Calculated properties

1. intermetallic Ca2ZnAl (#38): r2SCAN Ca 3d projected DOS at the Fermi level (states/eV per Ca atom) 0.50, Zn 3d projected DOS at the Fermi level (states/eV per Zn atom) 0.006, Al 3p projected DOS at the Fermi level (states/eV per Al atom) 0.71
2. intermetallic RhBi4 (#230): r²SCAN+rVV10 Rh 4d projected DOS at the Fermi level (states/eV per Rh atom) 0.23, Bi 6s projected DOS at the Fermi level (states/eV per Bi atom) 0.024, Bi 6p projected DOS at the Fermi level (states/eV per Bi atom) 0.24
3. La2RuAl3 (P63/mmc): r2SCAN bulk resistivity times mean free path along the axis where the product is largest 40.4 ×10⁻¹⁶ Ω m²
4. Sr2Pd4InAs3 (P-4m2): r2SCAN cell volume per atom 20.6 A^3/atom
5. potassium plutonium oxide K2Pu2O7 (#15): r2SCAN cell volume per atom 16.5 A^3/atom
6. intermetallic Mg2Ag2Zn5Al (#127): r2SCAN reflectivity at 450 nm 80 %, reflectivity at 550 nm 79 %, reflectivity at 633 nm 80 %, reflectivity at 650 nm 80 %
7. Hf2Al3C4 (P63/mmc): r2SCAN Re(ε) at 633 nm 12, imaginary part of the dielectric constant at a wavelength of 633 nm 5.0
8. dysprosium cobalt aluminum sulfide Dy3CoAlS7 (#173): r2SCAN density of states effective mass for electrons 4.2 mₑ, conduction band effective density of states Nc at room temperature 2.2e+20 cm^-3, energy distance to the next-lowest conduction band with the same spin orientation 0.49 eV, mh* 4.8 mₑ, hole DOS mass mdh 4.5 mₑ, effective DOS Nv (T = 300 K) 2.4e+20 cm^-3
9. magnesium manganese indium oxide MgMnInO4 (#91): r²SCAN+U cell volume per atom 11.8 A^3/atom
10. ordered Hf0.5Zr0.5Mo2 (#216): r2SCAN mean Bader charge on hafnium atoms 1.39 e, mean Bader charge on zirconium atoms 1.44 e, mean Bader charge on molybdenum atoms -0.71 e
11. iron chromium selenide Fe2CrSe4 (#8): r²SCAN shifted to the HSE06 gap calculated absorption onset relative to the band gap 0.12 eV, direct absorption onset at α = 10 μm⁻¹ 1.11 eV, direct optical absorption coefficient α at λ = 589 nm 49 per μm, ideal solar conversion efficiency of a 0.5 micron thick PV cell without phonon-assisted absorption 23.9 %
12. Na3S3Si (#14): r2SCAN average electron effective mass 0.55 mₑ
13. HO24P7Ta2Tl2 (#11): r²SCAN+SOC r2SCAN-calculated gap including spin-orbit effects 3.42 eV
14. BaCoZnP (P4/nmm): r²SCAN+rVV10 reflectivity at 450 nm 50 %, reflectivity at 550 nm 48 %, reflectivity at 633 nm 59 %, reflectivity at 650 nm 60 %
15. SrIrIn2 (Cmcm): r2SCAN Ir–In nearest-neighbor distance 2.78 Å, Sr–Ir nearest-neighbor distance 3.08 Å
16. C10H6N12O8 (#14): r²SCAN+rVV10 cell volume per atom 10.4 A^3/atom
17. rubidium nickel iron selenide Rb2NiFeSe4 (#70): r²SCAN+rVV10 calculated direct band gap 0.17 eV
18. Pt2NiAl (Cmmm): r2SCAN average atomic basin volume of platinum from Bader analysis 19.6 Å3, average atomic basin volume of nickel from Bader analysis 10.3 Å3, average atomic basin volume of aluminum from Bader analysis 4.8 Å3
19. barium strontium copper fluoride BaSr2CuF8 (#2): r²SCAN shifted to the HSE06 gap n (λ = 589 nm, E at 40° to b) 1.44, refractive index n for 589 nm light polarised at 37° to the c axis 1.46, index of refraction at 589 nm along a principal axis tilted 49° from a 1.47
20. Cs2NpO2Se2 (#12): r²SCAN+rVV10 Np–O nearest-neighbor distance 1.80 Å, Np–Se nearest-neighbor distance 2.84 Å, Cs–O nearest-neighbor distance 3.05 Å
21. NaLiB2N2H10 (P-1): r2SCAN density of states effective mass for electrons 2.3 mₑ, conduction band effective density of states Nc at room temperature 8.5e+19 cm^-3, energy of the next conduction band above the lowest one 1.07 eV, mh* 3.9 mₑ, hole DOS mass mdh 8.8 mₑ, effective DOS Nv (T = 300 K) 6.6e+20 cm^-3
22. Rb2SnVI6 (Fm-3m): r²SCAN+U+rVV10 shifted to the HSE06 gap direct absorption onset at α = 10 μm⁻¹ 3.35 eV, direct optical absorption coefficient α at λ = 589 nm 0.00 per μm, ideal solar conversion efficiency of a 0.5 micron thick PV cell without phonon-assisted absorption 3.2 %
23. NpO2(NO3)2·3H2O (#2): r²SCAN+rVV10 number of electrons in occupied 1s states per H atom 0.4, hydrogen 1s band centre (filled states only, valence band top at zero) -7.20 eV, number of electrons in occupied 2p states per O atom 4.5, oxygen 2p band centre (filled states only, valence band top at zero) -3.84 eV
24. orthorhombic perovskite AlO3Sc: GW (G₀W₀@r²SCAN) calculated direct band gap 7.85 eV, quasiparticle weight at the valence band maximum 0.79, spectral weight of the quasiparticle peak at the CBM 0.79
25. potassium magnesium hafnium selenide K2MgHfSe4 (#10): HSE06 calculated direct band gap 1.79 eV, calculated band gap with SOC 1.64 eV, calculated direct gap Eg,dir with spin-orbit coupling included 1.64 eV
26. AgSe2Te (#31): r²SCAN+rVV10 CIELAB lightness L* 62, CIELAB a* (+ red, − green) 2, CIELAB b* 0.00, C* (CIELAB color) 2
27. intermetallic ScHf2Zn6 (#191): r2SCAN CIELAB lightness L* 74, CIELAB a* (+ red, − green) 2, CIELAB b* 7, C* (CIELAB color) 7
28. calcium iridium oxide CaIrO3 (#148): r2SCAN plasma frequency 0.49 eV, Fermi velocity vF (rms) 1.50 ×10⁵ m/s, ρ0λ product 315 ×10⁻¹⁶ Ω m², lowest plasma frequency ωp 0.10 eV, maximum plasma frequency 0.60 eV, product of resistivity and electron mean free path along the most favourable axis 213 ×10⁻¹⁶ Ω m²
29. cesium lead protactinium oxide Cs3Pb2PaO6 (#164): r²SCAN+SOC r2SCAN-calculated gap including spin-orbit effects 2.92 eV
30. intermetallic TiCoRhCu (#47): r2SCAN saturation magnetisation μ_0M_s 0.19 T, spin polarisation at the Fermi level -82 %
31. bismuth tantalum oxide Bi7Ta3O18 (#12): r2SCAN inverse volume compressibility 70.9 GPa
32. CsCuInO18P6 (#2): r²SCAN+U net spin moment 0.04 μ_B/atom